At the r²SCAN level, BiCl5O20Rb2 in P-1, #2 shows an occupation n_3p per Cl atom of 1.4, a chlorine 3p band centre (filled states only, valence band top at zero) of -7.16 eV, an occupation n_2p per O atom of 4.7 and an oxygen 2p band centre (filled states only, valence band top at zero) of -2.70 eV. At the r²SCAN level, Gd3AuO6 in P-1 shows an occupation n_2p per O atom of 4.9 and an oxygen 2p band centre (filled states only, valence band top at zero) of -2.07 eV. According to r²SCAN, FeCo2Pt in I4/mmm has an occupation n_3d per Fe atom of 6.6, a normalized first moment of the occupied Fe 3d projected density of states about E_F of -3.11 eV, an occupation n_3d per Co atom of 7.7, a normalized first moment of the occupied Co 3d projected density of states about E_F of -2.72 eV, an occupation n_5d per Pt atom of 9.0 and a normalized first moment of the occupied Pt 5d projected density of states about E_F of -4.18 eV. According to r2SCAN+U+rVV10, Cl5CoHgK in C2/c, #15 has an occupation n_3p per K atom of 6.0, a potassium 3p band centre (filled states only, valence band top at zero) of -11.67 eV, an occupation n_5d per Hg atom of 10, a mercury 5d band centre (filled states only, valence band top at zero) of -5.44 eV, an occupation n_3d per Co atom of 7.2 and a cobalt 3d band centre (filled states only, valence band top at zero) of -2.87 eV. At the r²SCAN level, Al3C4Hf2 in P63/mmc, #194 shows an occupation n_5d per Hf atom of 2.8, an occupation n_3p per Al atom of 1.5, an occupation n_2p per C atom of 3.7 and a normalized first moment of the occupied C 2p projected density of states about E_F of -4.07 eV. According to r²SCAN, lanthanum magnesium titanate in P21/c, #14 has an occupation n_5d per La atom of 1.1, a lanthanum 5d band centre (filled states only, valence band top at zero) of -2.38 eV, an occupation n_4f per La atom of 0.2, a lanthanum 4f band centre (filled states only, valence band top at zero) of -1.41 eV, an occupation n_3d per Ti atom of 1.9 and a titanium 3d band centre (filled states only, valence band top at zero) of -2.81 eV. According to r²SCAN, silver hexafluoroantimonate in P42/mcm, #132 has an occupation n_2p per F atom of 5.6 and a fluorine 2p band centre (filled states only, valence band top at zero) of -4.05 eV. At the r2SCAN+rVV10 level, CuLiTe3Zr in C2/m, #12 shows an occupation n_5p per Te atom of 4.6 and a tellurium 5p band centre (filled states only, valence band top at zero) of -2.86 eV. According to r²SCAN, U2RuPt3Si4 in P-4m2 has an occupation n_6d per U atom of 2.7, a normalized first moment of the occupied U 6d projected density of states about E_F of -3.34 eV, an occupation n_5f per U atom of 2.9, a normalized first moment of the occupied U 5f projected density of states about E_F of -0.68 eV, an occupation n_4d per Ru atom of 7.4 and a normalized first moment of the occupied Ru 4d projected density of states about E_F of -2.76 eV. According to r2SCAN+rVV10, Rb2SrZn2Se4 in C2/m has an occupation n_4p per Rb atom of 6.0, a rubidium 4p band centre (filled states only, valence band top at zero) of -10.78 eV, an occupation n_3d per Zn atom of 10, a zinc 3d band centre (filled states only, valence band top at zero) of -6.51 eV, an occupation n_4p per Se atom of 5.3 and a selenium 4p band centre (filled states only, valence band top at zero) of -1.74 eV. According to r2SCAN+rVV10, thallium dilead pentabromide in I4/mcm, #140 has an occupation n_6s per Tl atom of 2.0, a thallium 6s band centre (filled states only, valence band top at zero) of -3.26 eV, an occupation n_6p per Tl atom of 0.8, an occupation n_6s per Pb atom of 2.0, a lead 6s band centre (filled states only, valence band top at zero) of -6.44 eV and an occupation n_6p per Pb atom of 1.4. According to r²SCAN, Hf2Ni3Si4 in Cmce, #64 has an occupation n_5d per Hf atom of 3.4, a normalized first moment of the occupied Hf 5d projected density of states about E_F of -3.20 eV, an occupation n_3d per Ni atom of 8.9, a normalized first moment of the occupied Ni 3d projected density of states about E_F of -2.89 eV, an occupation n_3p per Si atom of 2.9 and a normalized first moment of the occupied Si 3p projected density of states about E_F of -4.61 eV. According to r²SCAN, calcium erbium sulfide in Pnma, #62 has an occupation n_5d per Er atom of 1.8, an occupation n_3p per S atom of 4.9 and a sulfur 3p band centre (filled states only, valence band top at zero) of -1.96 eV. According to r2SCAN+rVV10, cadmium telluromolybdate in P-421m, #113 has an occupation n_5p per Te atom of 1.8, a tellurium 5p band centre (filled states only, valence band top at zero) of -4.01 eV, an occupation n_2p per O atom of 4.9 and an oxygen 2p band centre (filled states only, valence band top at zero) of -2.35 eV. At the r²SCAN level, B2Mg2Rh5Ta in P4/mbm, #127 shows an occupation n_5d per Ta atom of 3.8, a normalized first moment of the occupied Ta 5d projected density of states about E_F of -3.73 eV, an occupation n_4d per Rh atom of 8.3, a normalized first moment of the occupied Rh 4d projected density of states about E_F of -3.44 eV, an occupation n_2p per B atom of 2.5 and a normalized first moment of the occupied B 2p projected density of states about E_F of -4.85 eV. According to r²SCAN, InCr4S8 in F-43m has an occupation n_5s per In atom of 0.9, a normalized first moment of the occupied In 5s projected density of states about E_F of -7.12 eV, an occupation n_5p per In atom of 1.5, an occupation n_3d per Cr atom of 4.7, a normalized first moment of the occupied Cr 3d projected density of states about E_F of -2.19 eV and an occupation n_3p per S atom of 4.6.